1. β-gallium oxide, substitutional C impurity at the O site neighboring the H interstitial (C_O–H_i), at the O site with 3 Ga neighbors (average distance 1.91 Å), spin moment 0 μB in the +1 charge state and 1 μB in the 0 charge state, with the +1 charge state in a metastable structure: DD-r2SCAN (remark: a lower electronic state was found; one charge is never the lowest (negative U); the host also self-traps holes; such values missed their lab check) vertical emission energy for radiative capture of a hole by the defect in charge state 0 0.63 eV